cadmium mercury tin telluride Cd2HgSnTe4 in P1, No. 1; PBEsol; electron band mass: 0.16 m0
lutetium scandium telluride LuScTe2 in P-3m1, No. 164; rMS-RPBEl (remark: doubtful: the cell isn't fully relaxed); DOS near EF (about ±0.4 eV): 0.529 states/eV per atom
yttrium palladium germanide YPd2Ge2 in P4/nmm, No. 129; PBEsol; average volume per atom: 17.9 Å³/atom
intermetallic Co3Ag7 in C2/m, No. 12; PBEsol; formation energy from the elements: 0.36 eV per atom
Sn4S6SeTe in R3m, No. 160, +3.6% [11-20]/[0001] shear strain; HSE06; mean nearest-neighbour (NN) spacing: 2.598 Å; d_min(Sn–first shell): 2.554 Å; longest Sn–neighbour distance in the first coordination sphere: 2.881 Å
intermetallic Pd3Cu2 in R-3m, No. 166; PBEsol; DOS near EF (about ±0.2 eV): 1.008 states/eV per atom
cesium yttrium manganese chloride CsYMnCl6 in P-31m, No. 162; BLYP (remark: doubtful: it includes the strain energy of another functional's geometry); ΔE vs. P312 order: 76.46 meV per atom
C10H8As3O6Ta in C2, No. 5; LDA; calculated minimum direct energy gap: 1.695 eV
lutetium nickel fluoride LuNiF5 in C2/c, No. 15; PBEsol; formation energy from the elements: -2.94 eV per atom
C7H10O5 in P21, No. 4, at 0.5 gigapascals; PET-MAD-S 1.6+D3(BJ) (machine-learned potential) (remark: without LO-TO splitting); highest optical phonon frequency at Γ: 3328 cm-1
intermetallic Al4MnPd5 in P4/mmm, No. 123; PBEsol (remark: not the ground state); bulk modulus K: 167 GPa
intermetallic TiCoCu in I4mm, No. 107; mBEEF; net magnetization: 0.24 μB per atom